Within DFT (r2SCAN), a random solid solution of Si0.867Tc0.133C (space group No. 216) is found to have an average Si–C nearest-neighbor distance of 1.89 angstrom and an average Tc–C nearest-neighbor distance of 2.02 angstrom.
The (110) facet of orthorhombic Y11Ni4In9 (space group No. 65) (Y termination above YIn and, on the other side, YIn termination above YIn and In) was studied in DFT (r2SCAN), where its average surface energy equals 1.09 J m⁻² and its mean tensile surface stress τ (in-plane average) equals 0.9 N/m.
An As antisite on the Al site in monoclinic Sr3Al2As4 (space group No. 15) was studied in r²SCAN+rVV10 with HSE06 band edges, where its photoluminescence linewidth at room temperature for recombination of a valence-band hole with the defect in charge state -1 equals 0.39 eV.
Within hybrid DFT (HSE06), triclinic CaMo2O5(SeO3)2 (space group No. 2) is found to have a calculated 1L band gap of 4.17 eV.
A Br substitutional on Se in monoclinic Ba2SiSe4 (space group No. 11) (crystallographic site 2e, x/a = 0.64, y/b = 0.25, z/c = 0.95) was studied in r²SCAN+rVV10 with HSE06 band edges, where its ε(+1/0) − E_v equals 1.88 eV, its E_c − ε(+1/0) equals 1.37 eV, its ε(0/-1) − E_v equals 2.02 eV and its E_c − ε(0/-1) equals 1.23 eV.
Within r²SCAN+rVV10 with HSE06 band edges, H in an interstitial position in monoclinic Rb6InP3S14 (space group No. 15) is found to have a zero-phonon energy for hole capture at a centre of charge 0 of 1.79 eV and a Franck–Condon shift for hole capture at charge 0 of 1.47 eV.
Within DFT (r2SCAN), a neutral Cu vacancy in cubic CuInCr4Se8 (space group No. 216) (μ_Cu at the Cu-rich limit) is found to have a formation energy of the unrelaxed defect of 0.83 eV and a total moment difference (final − initial) of -1 μ_B.
Within hybrid DFT (HSE06), the (11-1) facet of monoclinic Hg2P3Cl (space group No. 15) (Hg termination above Cl, from the bulk band edges) is found to have an electron affinity χ of 4.29 eV.